First-principles data

Cl1 Mg1 O2 Sb1 (P2<sub>1</sub>/m) was studied in r2SCAN+rVV10, where its calculated smallest direct gap including spin–orbit coupling (SOC) equals 4.04 eV.
Within r2SCAN+rVV10, Cs2OsO5 (Fmm2) is found to have a calculated smallest direct gap including spin–orbit coupling (SOC) of 2.15 eV.